With r²SCAN+SOC, we obtain for CB electrons in Zn₄OS₃ (P-43m) a Seebeck coefficient (1e+18 cm⁻³ doping, 600 K) of -381 μV/K, a Seebeck coefficient (1e+19 cm⁻³ doping, 600 K) of -194 μV/K and a Seebeck coefficient (1e+20 cm⁻³ doping, 600 K) of -66 μV/K.
With HSE06+SOC, we obtain for CB electrons in In₂ZnTeSe₃ (P1) a Seebeck coefficient (1e+18 cm⁻³ doping, 600 K) of -344 μV/K, a Seebeck coefficient (1e+19 cm⁻³ doping, 600 K) of -162 μV/K and a Seebeck coefficient (1e+20 cm⁻³ doping, 600 K) of -58 μV/K.
With HSE06+SOC, we obtain for hole transport in RbGeIO₆ (P312) (remark: The holes are so heavy that they may hop rather than move in bands, which the calculation assumes) a Seebeck coefficient (1e+18 cm⁻³ doping, 600 K) of 893 μV/K, a Seebeck coefficient (1e+19 cm⁻³ doping, 600 K) of 694 μV/K, a Seebeck coefficient (1e+20 cm⁻³ doping, 600 K) of 496 μV/K and a Seebeck coefficient (1e+21 cm⁻³ doping, 600 K) of 296 μV/K.
With HSE06+SOC, we obtain for holes in alpha-BeI2 (Ibam) a Seebeck coefficient (1e+18 cm⁻³ doping, 600 K) of 620 μV/K, a Seebeck coefficient (1e+19 cm⁻³ doping, 600 K) of 424 μV/K, a Seebeck coefficient (1e+20 cm⁻³ doping, 600 K) of 244 μV/K and a Seebeck coefficient (1e+21 cm⁻³ doping, 600 K) of 113 μV/K.
With r²SCAN+SOC, we obtain for CB electrons in Rb₂Te₅ (C2/m) (remark: The undoped crystal's own electrons and holes change the coefficient by 10 μV/K or more up to 10¹⁸ per cm³ at 600 K and up to 10¹⁹ at 900 K, and the second set's often at heavier doping and lower temperature too. Those values hang on the gap, and on giving electrons and holes the same relaxation time. r2SCAN usually makes a gap too narrow. HSE06 gives these bands a gap of 0.76 eV) a Seebeck coefficient (1e+18 cm⁻³ doping, 600 K) of -453 μV/K, a Seebeck coefficient (1e+19 cm⁻³ doping, 600 K) of -432 μV/K, a Seebeck coefficient (1e+20 cm⁻³ doping, 600 K) of -244 μV/K and a Seebeck coefficient (1e+21 cm⁻³ doping, 600 K) of -74 μV/K.
Calculations on CB electrons in T-NbYO₄ with HSE06+SOC yield a Seebeck coefficient (1e+18 cm⁻³ doping, 600 K) of -793 μV/K, a Seebeck coefficient (1e+19 cm⁻³ doping, 600 K) of -594 μV/K, a Seebeck coefficient (1e+20 cm⁻³ doping, 600 K) of -396 μV/K and a Seebeck coefficient (1e+21 cm⁻³ doping, 600 K) of -200 μV/K.
Calculations on CB electrons in SnAlSe (R-3m) with r²SCAN+SOC (remark: The undoped crystal's own electrons and holes change the coefficient by 10 μV/K or more up to 10²¹ per cm³ at 300 K, up to 10²¹ at 600 K and up to 10²¹ at 900 K, and the second set's often at heavier doping and lower temperature too. Those values, of which some even have their sign reversed, hang on the overlap, and on giving electrons and holes the same relaxation time. r2SCAN can close a real gap. HSE06 gives these bands no gap) yield a Seebeck coefficient (1e+18 cm⁻³ doping, 600 K) of -21 μV/K, a Seebeck coefficient (1e+19 cm⁻³ doping, 600 K) of -22 μV/K, a Seebeck coefficient (1e+20 cm⁻³ doping, 600 K) of -25 μV/K and a Seebeck coefficient (1e+21 cm⁻³ doping, 600 K) of -55 μV/K.
With HSE06+SOC, we obtain for CB electrons in NaBr·2H₂O (P2₁/c) a Seebeck coefficient (1e+18 cm⁻³ doping, 600 K) of -473 μV/K, a Seebeck coefficient (1e+19 cm⁻³ doping, 600 K) of -278 μV/K and a Seebeck coefficient (1e+20 cm⁻³ doping, 600 K) of -111 μV/K.
Calculations on CB electrons in HfLa₂SrO₆ (R3) with r²SCAN+SOC yield a Seebeck coefficient (1e+18 cm⁻³ doping, 600 K) of -561 μV/K, a Seebeck coefficient (1e+19 cm⁻³ doping, 600 K) of -366 μV/K, a Seebeck coefficient (1e+20 cm⁻³ doping, 600 K) of -190 μV/K and a Seebeck coefficient (1e+21 cm⁻³ doping, 600 K) of -95 μV/K.
Calculations on hole transport in Ta₂MgO₆ (Pbcn) with r²SCAN+SOC (remark: The holes are so heavy that they may hop rather than move in bands, which the calculation assumes) yield a Seebeck coefficient (1e+18 cm⁻³ doping, 600 K) of 826 μV/K, a Seebeck coefficient (1e+19 cm⁻³ doping, 600 K) of 627 μV/K, a Seebeck coefficient (1e+20 cm⁻³ doping, 600 K) of 430 μV/K and a Seebeck coefficient (1e+21 cm⁻³ doping, 600 K) of 237 μV/K.
With HSE06+SOC, we obtain for hole transport in In₂Ba₃O₅Se (P4/mmm) a Seebeck coefficient (1e+18 cm⁻³ doping, 600 K) of 620 μV/K, a Seebeck coefficient (1e+19 cm⁻³ doping, 600 K) of 422 μV/K, a Seebeck coefficient (1e+20 cm⁻³ doping, 600 K) of 233 μV/K and a Seebeck coefficient (1e+21 cm⁻³ doping, 600 K) of 106 μV/K.
Calculations on hole transport in In₂CdS₄ (Fd-3m) with r²SCAN+SOC yield a Seebeck coefficient (1e+18 cm⁻³ doping, 600 K) of 797 μV/K, a Seebeck coefficient (1e+19 cm⁻³ doping, 600 K) of 599 μV/K, a Seebeck coefficient (1e+20 cm⁻³ doping, 600 K) of 401 μV/K and a Seebeck coefficient (1e+21 cm⁻³ doping, 600 K) of 204 μV/K.